Calculated properties

## cubic argon (Ar) (Fm-3m), under 2 GPa pressure
SCAN results
remark: doubtful: it includes the strain energy of another functional's geometry
enthalpy relative to the bcc phase: -10.75 meV/atom